Simulation summary

| formula | system | functional | remark | energy relative to the N adatom [eV] |
|---|---|---|---|---|
| N absorbed interstitially beneath the Si-terminated (10-11) surface of hexagonal MoSi2 | most favorable subsurface site in the top 2.15 Å for the most weakly adsorbed atom at a coverage of 9.8 N atoms per nm² (7 per supercell), the rest left on the surface | r²SCAN+rVV10 on rescaled rev-vdW-DF2 geometries | the same calculation in rev-vdW-DF2 missed its lab check on pure metals; the layer reconstructs the surface, and other reconstructions may be lower; a whole plane shifted sideways, so it may depend on the slab's size | -0.09 |